B2GP-PLYP-D3(BJ)//ωB97X-D3(BJ) run on gas-phase dissociative electron attachment e⁻ + Si(NH2)(NMe2)2 → Si(NH2)(NMe2) + NMe2⁻ (remark: not checked against measurements) finished: thermodynamic threshold energy at 0 K = 1.41 eV
DFT-PBEsol run on HfSi2 in Cmcm, Hf-Si divacancy (remark: not checked against measurements) finished: E_b for Si vacancy and Hf vacancy (positive if bound) = -0.33 eV
r2SCAN+rVV10 run on wurtzite AlN with In on 4.17% of the cation sites and Lu on 4.17% of the cation sites, stress-free, one quasi-random Al44In2Lu2N48 cell finished: mean Z* of N normal to the c axis = -2.56 e, mean Z*_zz of N (z ∥ c) = -2.72 e
DFT-r2SCAN run on (21-30)-plane 180° domain wall of wz-CuBr, IDB* wall with one kink per 2.5 unit cells, moving by kink propagation, +3% biaxial strain in the basal plane (remark: not checked against measurements) finished: domain wall energy = 21.3 mJ/m², barrier to domain-wall propagation by one step, whole wall moving together = 26.2 mJ/m², difference in polarization between the domains on either side of the wall = 52.9 μC/cm²
scalar-relativistic PBE0 run on isolated neutral Cl–Cs diatomic system, zero of energy at infinitely separated atoms, lowest electronic state obtained (remark: not checked against measurements) finished: energy relative to the separated atoms at R = 0.25 Å = 9627.4 eV, energy relative to the separated atoms at R = 0.3 Å = 6361.4 eV, energy relative to the separated atoms at R = 0.35 Å = 4286.5 eV, energy relative to the separated atoms at R = 0.4 Å = 3009.3 eV, energy relative to the separated atoms at R = 0.45 Å = 2192.4 eV, energy relative to the separated atoms at R = 0.5 Å = 1647.6 eV
transition-state theory on ωB97M-V//PBE0-D3(BJ) run on gas-phase reaction Zr(tBu)4 → ZrH(tBu)3 + Me2C=CH2 (remark: not checked against measurements) finished: log10 of the high-pressure-limit rate constant in s⁻¹ at 200 °C = -2.4, log10 of the high-pressure-limit rate constant in s⁻¹ at 300 °C = 0.4, log10 of the high-pressure-limit rate constant in s⁻¹ at 400 °C = 2.3
r2SCAN + T-matrix and Boltzmann transport run on GaN (gallium mononitride), Se at the N position, +1 charge state, 1 × 10²⁰ defects per cm³, excluding scattering by free carriers, isotropic average (remark: this method missed its lab check on dopants that give free carriers; the defect's scattering is probably a little low) finished: κ_ph at T = 200 K = 178 W/(m K), κ_ph at T = 400 K = 96.1 W/(m K), κ_ph at T = 600 K = 68.7 W/(m K)
r2SCAN ΔSCF on r2SCAN+rVV10 geometries run on amorphous SiO2 with 4.1 OH per nm², C atom (in C11H24HfN3; bonded to H, 2 C and Hf; one of 5 alike) of reacted HfCp(NMe2)3 (turned into C11H24HfN3 (with H from the slab, on O)), coverage 0.69 per nm² (remark: its lab check passed, but had no case like this; one small patch, and a learned potential made the glass; the surface is metastable, as it has a lower form; other products may be lower) finished: C 1s core ionization energy (relative to the vacuum level of the surface with no adsorbate, calibrated using one experimental peak) = 290.17 eV